Calculated properties

crystal & system & theory & remark & initial-state Ga 1s core-level shift (CLS) from the mean Ga binding energy in the defect-free film [eV] & defect-induced initial-state shift in the Ga 1s binding energy of the same atom [eV] \\
\hline
amorphous InGaZnO$_{4}$ (a-InGaZnO$_{4}$) & Ga atom (neighbours O at 1.85, 1.86 and 1.97 Å; H at 1.55 Å; nearest metal Ga at 2.99 Å; 1.55 Å from the defect) at interstitial H (charge -1; as H on metal; nearest metals Ga at 1.6 Å, Zn at 2.9 Å, Ga at 3.2 Å, In at 3.2 Å and Ga at 3.3 Å) & DFT-r2SCAN & not checked against measurements; a learned potential made the glass; usually not the lowest form at this charge; without the cell's charged background, about 0.2 eV higher per unit of positive charge; with the core hole its sign may differ & -0.06 & -0.30 \\